DFT results

r²SCAN predicts that W3Ge5As (space group C2) has an average distance from the W site to its 10 nearest neighbors of 2.739 Å.